Calculated properties

According to hybrid DFT (HSE06), In-site Ba in bixbyite In2O3 (space group Ia-3) (S6-symmetric In site, charge -1) (remark: rough, as an atom is too loosely held to be harmonic) has a stretching force constant between barium and each of its 3 nearest oxygen atoms of 4.2 eV/Å² and a radial spring constant between barium and the 4th to 6th closest oxygen atoms of 2.6 eV/Å².